Relaxed structures from a DFT study of the aqueous cleavage of the Ti-O bond of Ti(OH)3-OTi(OH)3 (a cluster model of TiO2) by water; 6 further explicit waters, hydrolysis

They can include metastable forms and fragments. Learned potentials proposed many of the starting structures.

The reactants' complex (20 H, 14 O and 2 Ti atoms, singlet), relaxed in B3LYP-D4 in a continuum of water:
36
pbc="F F F"
O 1.617 2.535 -1.973
Ti 0.862 1.885 -0.427
O 1.307 2.822 1.034
O -0.965 1.936 -0.553
O 1.339 0.131 -0.256
Ti 1.013 -1.463 -1.083
O 1.859 -2.807 -0.155
O -0.802 -1.717 -1.065
O 1.491 -1.363 -2.806
O 0.472 -2.826 2.33
O -1.897 -1.653 1.407
O 1.882 -0.438 2.546
O -1.827 0.328 -2.564
O -1.961 1.034 1.835
O 0.546 0.849 -3.973
O 0.355 1.719 3.269
H 1.82 3.471 -2.135
H 0.99 2.502 1.935
H -1.39 1.433 -1.298
H 2.235 -3.605 -0.562
H -1.268 -1.734 -0.185
H 1.207 -0.557 -3.337
H 0.941 -2.995 1.486
H -0.398 -2.462 2.055
H -2.766 -2.052 1.563
H -1.997 -0.687 1.612
H 1.389 -1.291 2.599
H 1.823 -0.21 1.597
H -1.584 -0.501 -2.079
H -2.745 0.219 -2.855
H -2.813 1.441 2.05
H -1.693 1.409 0.958
H -0.36 0.731 -3.609
H 0.951 1.527 -3.388
H -0.522 1.495 2.885
H 0.889 0.895 3.141

The products' complex (20 H, 14 O and 2 Ti atoms, singlet), relaxed in B3LYP-D4 in a continuum of water:
36
pbc="F F F"
O 1.698 2.344 -0.749
Ti 1.467 1.087 0.519
O -0.33 0.86 0.89
O 2.32 1.597 2.032
O 2.081 -0.533 -0.088
Ti -0.674 -1.847 -2.012
O 0.897 -1.032 -2.49
O -1.619 -0.613 -1.037
O -0.287 -3.253 -0.957
O 1.754 0.088 4.219
O 0.525 1.701 -3.079
O -2.071 2.838 0.377
O -0.366 -1.031 2.849
O -1.623 -2.285 -3.506
O 1.114 -2.692 1.288
O -2.129 1.811 -2.179
H 1.294 2.181 -1.654
H -0.962 1.63 0.797
H 2.173 1.097 2.881
H 1.467 -0.851 -1.695
H -1.158 -0.159 -0.284
H 0.214 -3.152 -0.103
H 1.458 0.6 4.987
H 0.938 -0.334 3.859
H -0.428 1.831 -2.875
H 0.653 0.729 -2.991
H -2.163 2.612 -0.58
H -1.658 3.715 0.394
H -1.232 -1.271 3.21
H -0.527 -0.321 2.178
H -1.898 -3.185 -3.745
H 1.87 -1.355 0.425
H 1.631 -3.334 1.796
H 0.552 -2.201 1.939
H -2.074 0.875 -1.862
H -2.906 1.854 -2.757

The products' complex (20 H, 14 O and 2 Ti atoms, singlet), relaxed in B3LYP-D4 in a continuum of water:
36
pbc="F F F"
O -2.419 0.723 -1.949
Ti -1.248 -0.86 -0.505
O -2.987 -1.078 0.169
O -0.316 -1.742 0.586
O -1.294 -1.964 -2.059
Ti 2.358 0.959 1.938
O 3.758 0.179 2.876
O 2.713 2.706 2.343
O 0.65 0.871 2.602
O -0.652 -1.396 3.262
O 2.137 -1.154 1.323
O 0.583 0.093 -1.483
O -1.028 1.066 0.501
O 2.449 1.148 0.058
O -3.088 -1.193 -3.877
O -0.337 2.307 -2.869
H -1.797 1.359 -2.37
H -3.098 -1.543 1.011
H -0.143 -2.071 3.736
H 4.337 0.766 3.387
H 3.526 3.199 2.151
H 0.244 0.044 2.98
H -0.595 -1.65 2.307
H -2.796 0.199 -2.69
H 2.37 -1.785 2.021
H 1.217 -1.41 1.012
H 1.292 0.457 -0.87
H 1.03 -0.549 -2.056
H -1.863 1.468 0.783
H -0.433 1.054 1.3
H 2.572 2.051 -0.272
H -0.77 -2.778 -2.078
H -3.933 -1.638 -3.713
H -2.437 -1.637 -3.271
H 0.151 1.554 -2.464
H -0.154 2.245 -3.819

The products' complex (20 H, 14 O and 2 Ti atoms, singlet), relaxed in B3LYP-D4 in a continuum of water:
36
pbc="F F F"
O 0.022 1.642 -0.845
Ti 0.884 1.029 0.79
O -1.113 0.882 1.575
O 2.573 1.858 0.723
O 1.272 -0.511 0.269
Ti -1.698 -1.882 -0.587
O -1.181 -2.701 1.054
O -2.816 -0.587 0.33
O -2.644 -2.92 -1.455
O 0.274 -2.316 -1.267
O 1.736 1.263 -2.934
O 0.536 -1.042 -3.675
O 1.171 0.622 2.912
O -1.437 -0.259 -1.962
O 0.295 3.319 1.704
O -0.034 -1.704 3.301
H 2.615 1.145 -2.544
H -1.818 0.338 1.077
H 2.637 2.774 1.033
H -1.356 -3.644 1.187
H -1.23 0.686 2.516
H -0.943 0.511 -1.54
H 0.458 -2.044 -2.197
H 0.815 -1.681 -0.695
H -3.441 -0.072 -0.201
H 1.14 1.45 -2.162
H 0.594 -1.249 -4.619
H 2.107 0.596 3.167
H -0.371 2.528 -0.823
H -0.896 -0.5 -2.75
H 1.078 -0.223 -3.519
H 0.791 -0.285 3.122
H 0.568 4.07 1.154
H -0.671 3.387 1.758
H -0.434 -2.06 2.46
H 0.519 -2.421 3.644

The reactants' complex (20 H, 14 O and 2 Ti atoms, singlet), relaxed in B3LYP-D4 in a continuum of water:
36
pbc="F F F"
O -0.356 2.085 -1.94
Ti -0.748 1.451 -0.452
O -1.152 0.945 2.022
O -2.657 1.295 -0.446
O -0.378 -0.402 -0.659
Ti 0.187 -2.065 -0.628
O 1.347 -1.989 -2.094
O 1.513 -2.408 0.697
O -0.978 -3.334 -1.361
O 3.219 1.441 -1.275
O -3.203 -0.797 1.1
O -1.043 3.427 0.545
O -1.078 -2.433 1.189
O 1.198 1.691 0.46
O 1.579 0.51 -3.23
O 1.33 -0.261 2.349
H -1.891 0.307 2.008
H -0.368 0.433 2.317
H -3.149 1.547 -1.241
H 1.815 -2.769 -2.431
H 2.426 -2.447 0.373
H -1.648 -3.735 -0.786
H 2.714 1.121 -2.069
H 3.611 2.286 -1.543
H -4.135 -0.952 1.307
H -3.163 -0.054 0.436
H -1.235 3.285 1.488
H -0.264 4.006 0.525
H -1.914 -1.894 1.16
H -0.628 -2.163 2.005
H 1.964 1.629 -0.179
H 1.378 1.027 1.172
H 1.473 -0.407 -2.881
H 0.821 1.017 -2.857
H 1.946 -0.299 3.095
H 1.465 -1.093 1.821
